## single layer of SnS-type SnS, ε_armchair = +4%, zigzag axis fixed, relaxed from a polar configuration
HSE06 on r2SCAN+rVV10 geometries results
remark: not checked against measurements
2D polarization (in-plane): 384 pC/m
effective charge per metal atom averaged over the polar displacement: 4.1 e

## monolayer NbOCl2 (NbOI2 type), +1% in-plane biaxial strain, relaxed starting from a polar phase
HSE06 on r2SCAN+rVV10 geometries results
remark: not checked against measurements
2D polarization (in-plane): 169 pC/m
effective charge per metal atom averaged over the polar displacement: 9.2 e